Calculated properties

Al₂Ni₂Si₂TaTi (space group Pmm2) by MACE-MPA-0 (machine-learned potential) (remark: doubtful: the cell and its end members may not have kept one structure) -> excess enthalpy over a mechanical mixture of Pmm2 TiTaNi₂Al₄ and Pmm2 TiTaNi₂Si₄ 6.914 meV atom⁻¹
CdFrP(100) (space group P4/nmm), t_film = 11.2 Å by hybrid DFT (HSE06) -> calculated direct gap Eg,dir 0.727 eV
CN (space group Pnnm) by PET-MAD-S 1.6 (machine-learned potential) -> mean atomic volume 6.2 Å3/atom
As₂Nb₅Si(101) (space group I4/mcm), t_film = 11.4 Å by PET-MAD-S 1.6 (machine-learned potential) -> surface formation energy 1.89 J/m²
H₄MgSr(010) (space group Cmc2₁), t_film = 19.9 Å by hybrid DFT (HSE06) -> calculated direct gap Eg,dir 4.105 eV
chalcopyrite GeN₂Zn by MACE-MPA-0 (machine-learned potential) -> G_VRH 94.04 GPa, Hill-averaged Young's modulus 237.9 GPa, C11 242.2 GPa, C12 133.6 GPa, C13 134.5 GPa, C33 230.8 GPa
La₅OSn₃ (space group P6₃/mcm), Bi dopant on a Sn site, 1 out of 12 by DFT-PBEsol -> electronic DOS in a window of about ±0.4 eV centered on the Fermi energy 0.707 states/eV per atom
CaGa₄O₇ (space group C2/c), S dopant on an O site (site 1 of 4), 1 out of 14 by MACE-MPA-0 (machine-learned potential) -> ΔE_sub 3.19 eV
NbTi3O8 (space group Immm) by OFR2 -> electronic DOS in a window of about ±0.4 eV centered on the Fermi energy 0.491 states/eV per atom
AlGa₂Y₆(101̄0) (space group P6̄2m), t_film = 6.7 Å by hybrid DFT (HSE06) -> vacuum work function 2.88 eV
MoW2Al3O12 (space group C2/m) by rMS-RPBEl (remark: doubtful: it includes the strain energy of another functional's geometry) -> excess enthalpy over a mechanical mixture of Cmmm WAlO₄ and Cmmm MoAlO₄ -27.05 meV atom⁻¹
Ba₂Rh(101) (space group P4₂/mnm), t_film = 7.7 Å by r2SCAN+SOC -> calculated band gap 0.00 eV